Calculated properties

Task: estimate the HSE06 result for Mg_Ga+H near the a-SiO2/a-InGaZnO4 interface (model 2) (d_int = 3.9 Å (in a-InGaZnO4, from interface #1)) (remark: one site in one model; this method missed its lab check).
Answer: (+2/0) charge transition level above the a-InGaZnO4 VBM 1.01 eV